At the HSEsol level, Pd substituting for Cu in RuCu3Al8 [Pm-3m] (1 in 6) shows an electronic density of states near the Fermi level (within about 0.4 eV) of 0.350 states/eV per atom.
According to AM05, a neutral Ag-on-Sn antisite (site 1 of 2) in Ag12GaSn3 [P4/mmm] (32-atom cell) has an electronic density of states near the Fermi level (within about 0.4 eV) of 0.310 states/eV per atom.